First-principles data

TASK gives a regular Si-Si bond with added H near the interface of SiO2 on Si0.5Ge0.5(001) strained to Si (1.6 Å deep in Si0.5Ge0.5, measured from interface 1) (remark: one site in one model; a metastable level in HSE06; its depth differs with its charge; the same calculation in HSE06 missed its lab check) a transition level above valence band of Si0.5Ge0.5 (+1/0) of 0.35 eV and a transition level above valence band of Si0.5Ge0.5 (0/-1) of 0.04 eV.